Computed values

r2SCAN+rVV10//rev-vdW-DF2 gives CHCHCHCHCH* decomposition to CHCHCCHCH* + H* on the Si termination of C49-TiSi2(021) in the a < c < b cell setting (remark: the same calculation in rev-vdW-DF2 missed its lab check; the barrier may be too low, as DFT didn't follow the whole path) a reaction barrier measured from the adsorbed reactant of 0.20 eV.

optB88-vdW//rev-vdW-DF2 gives the surface reaction CH3CNCH3* → CH3NCCH2* + H* on the Si-terminated IrSi(011) surface (axes b < a < c) (remark: the same calculation in rev-vdW-DF2 missed its lab check) a reaction barrier measured from the adsorbed reactant of 1.28 eV.

rev-vdW-DF2 gives O–Si bond cleavage in adsorbed SiO on Mo(111), leaving O* and Si* (remark: this method missed its lab check) a reaction barrier measured from the adsorbed reactant of 0.45 eV and an E_TS − E(gas-phase reactant) of -3.67 eV.

RPBE//rev-vdW-DF2 gives CHCHCHCHCC* → CCHCHCHCC* + H* on Cu(111) a reaction barrier measured from the adsorbed reactant of 0.78 eV.

optB88-vdW//rev-vdW-DF2 gives the reaction SiHF3* → SiHF2* + F* on Ni/Si-terminated NiSi(111) (remark: the same calculation in rev-vdW-DF2 missed its lab check) a reaction barrier measured from the adsorbed reactant of 0.89 eV and an E_TS − E(gas-phase reactant) of 0.58 eV.

r2SCAN+rVV10//rev-vdW-DF2 gives CH2C(O)CHCCHCH* → CH2C(O)CHCCHC* + H* on Rh(111) (remark: the same calculation in rev-vdW-DF2 missed its lab check; the slab's lower magnetic state isn't used) a reaction barrier measured from the adsorbed reactant of 0.51 eV.

r2SCAN+rVV10//rev-vdW-DF2 predicts that CH3NCCH2(a) → CH3N(a) + CH2C(a), Al3Sc(111), Al/Sc termination (remark: the same calculation in rev-vdW-DF2 missed its lab check) has a reaction barrier measured from the adsorbed reactant of 1.08 eV and an E_TS − E(gas-phase reactant) of -1.65 eV.

r2SCAN+rVV10//rev-vdW-DF2 predicts that AlF* → Al* + F* on Al-terminated Al3Ti(110) (remark: the same calculation in rev-vdW-DF2 missed its lab check) has a reaction barrier measured from the adsorbed reactant of 0.87 eV and an E_TS − E(gas-phase reactant) of -1.46 eV.

rev-vdW-DF2 predicts that RuH(PF3)2* → Ru(PF3)2* + H* on Ru(0001) (remark: this method missed its lab check; a bond is so stretched that an adsorbate may be little more than its pieces; a ligand is bound by another atom than usual) has a reaction barrier measured from the adsorbed reactant of 0.30 eV.

RPBE//rev-vdW-DF2 gives C-H bond scission in adsorbed CH to give C* + H* on Al/Rh-terminated RhAl(110) a reaction barrier measured from the adsorbed reactant of 1.61 eV.

optB88-vdW//rev-vdW-DF2 predicts that CH2OH* → CHOH* + H* on the Si-terminated Mo3Si(110) surface (remark: the same calculation in rev-vdW-DF2 missed its lab check) has a reaction barrier measured from the adsorbed reactant of 1.02 eV.

optB88-vdW//rev-vdW-DF2 predicts that the reaction Hf(N(CH3)2)(NH2)* → Hf(HN(CH3)2)(NH)* on Hf/N-terminated HfN(100) (remark: the same calculation in rev-vdW-DF2 missed its lab check; the program warned about an electronic state) has a reaction barrier measured from the adsorbed reactant of 2.14 eV.